Simulation summary

Formula; Space group; System; Functional; Remark; Result
La3Fe2O3P2; I4/mmm, no. 139; strained +3% in shear between [100] and [001]; PBEsol; -; "mean density of states in a window of roughly ±0.2 eV centred on EF 0.381 states/eV per atom; E(ε) − E(0) 2.530 meV per atom; shear stress 1.860 GPa"
Pb3HgTe4; P4/mmm, no. 123; at 2 GPa; vdW-DF-cx; doubtful: the average over energy may be far from the value at the Fermi level itself, and can even change the other way; mean density of states in a window of roughly ±0.2 eV centred on EF 0.310 states/eV per atom
CoNiCuAl2; P3m1; at 12 GPa; HSE06; -; mean density of states in a window of roughly ±0.2 eV centred on EF 0.338 states/eV per atom
Ir2Co5; R-3m, no. 166; -; PBEsol; doubtful; mean density of states in a window of roughly ±0.2 eV centred on EF 1.350 states/eV per atom